YPtGa intermetallic [Pnma] / r2SCAN meta-GGA / width of hyperbolic range 0.00 eV / mean interband ε2 from 800 to 2500 nm 38
RbLiNbCl6 (rubidium lithium niobium chloride) [P-31c] / r2SCAN+rVV10 / field gradient Vzz (Rb) -2.41 ×10²¹ V/m² / field gradient's asymmetry (Rb) 0.00 / quadrupole coupling size (Rb) 7.79 MHz / highest NQR line (Rb) 3.89 MHz / field gradient Vzz (Li) 0.00 ×10²¹ V/m² / field gradient Vzz (Nb) -16.4 ×10²¹ V/m²
Rb2LiNbCl6 (rubidium lithium niobium chloride) [C2/m] / r2SCAN+rVV10 / mean Bader basin volume (Rb) 27.6 Å³ / mean Bader basin volume (Li) 3.5 Å³ / mean Bader basin volume (Nb) 13.7 Å³ / mean Bader basin volume (Cl) 30.3 Å³
SrCa2Al6 intermetallic [P6/mmm] / r2SCAN meta-GGA / colour CIELAB (L*) 80 / colour CIELAB (a*) 1 / colour CIELAB (b*) 8 / colour CIELAB (C*) 8